DFT results

Compound & Space group & Theory & Volume [Å³ per atom] \\
\hline
orthorhombic Ba₂CaNa₃P₂Sb & Amm2 & DFT (PBEsol) & 27.6 \\